Simulation summary

alpha-TeO2 (P4_12_12), r2SCAN-D4 optimized structure by r2SCAN meta-GGA (remark: of the electrons alone, at long wavelengths) => refractive index (RI) 2.26, optical anisotropy Δn 0.146; vs measured: refractive index 2.27 (at 633 nm), size of the birefringence 0.16 (paratellurite, single crystal, at 589 nm)
rock-salt CsF (Fm-3m), on the r2SCAN structure by r2SCAN with independent particles and G0W0's gap, at long wavelengths => refractive index (RI) 1.47, optical anisotropy Δn 0.000; vs measured: refractive index 1.48 (emission peak 390 nm)